First-principles data

Within HSEsol, AlBSb2 [No. 122] (remark: doubtful: it includes the strain energy of another functional's geometry) is found to have an enthalpy of mixing ΔH_mix from the P42/mnm end members AlSb and BSb of 198.2 meV atom⁻¹. Al7BSb8 [Imm2] was studied in LDA (remark: doubtful: it includes the strain energy of another functional's geometry), where its enthalpy of mixing ΔH_mix from the P42/mnm end members AlSb and BSb equals 59.96 meV atom⁻¹.